Simulation summary

According to r2SCAN+U+rVV10 shifted to the HSE06 gap, RbLiMnBr4 in P21/m has a n∞ of 1.75, an electronic part of the relative permittivity (εel) of 3.06, a refractive index at a wavelength of 589 nm of 1.78, a double refraction at long wavelengths of 0.039, a birefringence value (Δn) at λ = 589 nm of 0.042 and an Abbe value of 33.
At the r2SCAN level, Bi3W2SbO12 in P1 shows an incompressibility of 55 GPa.
According to r2SCAN+rVV10, trigonal S2 Te4 Zr3 in P3m1 (remark: metallic, and in good metals electrons carry most of the heat) has a bulk modulus divided by modulus of rigidity of 1.45, a P-wave velocity VP of 3.23 km/s, a vt of 1.94 km/s, an average sound speed v_avg of 2.14 km/s, a ΘD of 209 K and a κ_min of 0.43 W/m·K.
At the r2SCAN level, Os2AsP3 in Pm shows an energy spacing of the two uppermost valence bands of 0.16 eV.
At the r2SCAN level, orthorhombic Cu6 Ga5 Y3 in Immm shows a mean Bader atomic volume of yttrium of 15.2 Å³, a mean Bader atomic volume of copper of 15.6 Å³ and a mean Bader atomic volume of gallium of 18.2 Å³.
According to r2SCAN+rVV10, La4Mn3Sb8 in I-42m has a spin contribution to the total magnetic moment with SOC of 4.72 μB per formula unit.
According to r2SCAN, tetragonal Cu4 S4 Ti1 in I-42m has an n-type DOS effective mass of 2.9 m_0, an effective density of states in the conduction band at 300 K of 1.2e+20 per cm³, a splitting between the lowest and second-lowest conduction bands of 0.09 eV, an effective mass of holes of 2.0 m_0, a mh* (DOS) of 4.6 m_0 and a Nv at 300 K of 2.5e+20 per cm³.
At the r2SCAN level, orthorhombic Au1 Ba2 In5 in Cmcm shows a Ba 5p orbital occupancy per atom of 5.9, an occupied Ba 5p band center relative to the Fermi level of -14.09 eV, an Au 5d orbital occupancy per atom of 9.7, an occupied Au 5d band center relative to the Fermi level of -4.51 eV, an In 5s orbital occupancy per atom of 1.3 and an occupied In 5s band center relative to the Fermi level of -5.46 eV.